[PBEsol] YLuTa2O8 [P2] (remark: doubtful: it includes the strain energy of another functional's geometry): E_mix (ref. YTaO4 and LuTaO4, both P2/c) = 0.202 meV atom⁻¹